According to r2SCAN, Be3(PO4)2·2H2O in C2/c has a highest polar longitudinal frequency of 3685 cm-1.
According to r²SCAN+U and HSE06, LiVO(PO4) in Pnma has a highest polar longitudinal frequency of 1213 cm-1.
At the r²SCAN and r²SCAN+rVV10 level, PtS2 in R-3m shows a highest polar longitudinal frequency of 338 cm-1.
According to r²SCAN and r²SCAN+rVV10, K2Se3 in Cmc21 has a highest polar longitudinal frequency of 252 cm-1.
At the r2SCAN level, Al4TiO8 in C2/m shows a highest polar longitudinal frequency of 928 cm-1.
According to r2SCAN, calcite-type InBO3 in R-3c has a highest polar longitudinal frequency of 1389 cm-1.
At the r²SCAN and PBEsol+U level, MgAlCrS4 in Imma shows a highest polar longitudinal frequency of 438 cm-1.
At the r²SCAN and r²SCAN+rVV10 level, Sb₂AsSe₂ in C2/m, No. 12 shows a highest polar longitudinal frequency of 230 cm-1.
At the r²SCAN and r²SCAN+rVV10 level, HgZnTe2 in P-4m2 shows a highest polar longitudinal frequency of 186 cm-1.
At the r²SCAN and r²SCAN+rVV10 level, Cs4Au6S5 in P31m shows a highest polar longitudinal frequency of 357 cm-1.
According to r²SCAN+U and HSE06, magnesium indium molybdenum oxide (Mg₂InMoO₆) in P1, No. 1 has a highest polar longitudinal frequency of 818 cm-1.
According to r²SCAN and r²SCAN+rVV10, Rb₃OI in P6₃/mmc, No. 194 has a highest polar longitudinal frequency of 305 cm-1.
At the r²SCAN and r²SCAN+rVV10 level, MoO₃-II shows a highest polar longitudinal frequency of 1061 cm-1.
According to r²SCAN+U+rVV10 and HSE06, MnSb₂F₈ in C2/m, No. 12 has a highest polar longitudinal frequency of 596 cm-1.
According to r²SCAN+U and HSE06, Mn2HfWO8 in Cmmm has a highest polar longitudinal frequency of 796 cm-1.
At the r²SCAN and r²SCAN+rVV10 level, Mg₃Te₂Se in Cc, No. 9 shows a highest polar longitudinal frequency of 311 cm-1.
At the r2SCAN level, Li₄GeO₄ in Cmcm, No. 63 shows a highest polar longitudinal frequency of 843 cm-1.
According to r2SCAN, CdBiS₂Br in C2/m, No. 12 has a highest polar longitudinal frequency of 307 cm-1.
At the r2SCAN level, Ca2B2O5 in P212121 shows a highest polar longitudinal frequency of 1481 cm-1.
According to r²SCAN+U and HSE06, cadmium manganese oxide (Cd₂Mn₃O₈) in C2/m, No. 12 has a highest polar longitudinal frequency of 718 cm-1.
At the r²SCAN and r²SCAN+rVV10 level, lead sulfide (PbS) in Pnma, No. 62 shows a highest polar longitudinal frequency of 259 cm-1. Measurements on PbS (Fm-3m) find a zone-centre LO phonon of 204.8 cm⁻¹ (300 K).
At the r2SCAN level, ordered Ga₀.₅Al₀.₅N in P3m1, No. 156 shows a highest polar longitudinal frequency of 836 cm-1.
According to r²SCAN and r²SCAN+rVV10, paralaurionite (PbOHCl) has a highest polar longitudinal frequency of 3726 cm-1.
According to r2SCAN, strontium yttrium aluminum sulfide (Sr₂YAlS₅) in Cmc2₁, No. 36 has a highest polar longitudinal frequency of 519 cm-1.
At the r2SCAN level, Sn₂La₂O₇ pyrochlore shows a highest polar longitudinal frequency of 649 cm-1.
According to r2SCAN, Ca₂VO₇As in Cm, No. 8 has a highest polar longitudinal frequency of 992 cm-1.
According to r²SCAN+U+rVV10 and HSE06, FeNF2 in C2/m has a highest polar longitudinal frequency of 497 cm-1.
According to r²SCAN and r²SCAN+rVV10, Pb2O3 in Cmcm has a highest polar longitudinal frequency of 560 cm-1.
According to r2SCAN, LiNb3O8 in C2/c has a highest polar longitudinal frequency of 897 cm-1.
According to r2SCAN, K2ScSi4O10F in I4/m has a highest polar longitudinal frequency of 1168 cm-1.
According to r2SCAN, barium bismuth oxide (Ba₂Bi₂O₅) in P2₁/c, No. 14 has a highest polar longitudinal frequency of 625 cm-1.
At the r2SCAN level, Ga₃AgAs₂Se₂ in P-4m2, No. 115 shows a highest polar longitudinal frequency of 285 cm-1.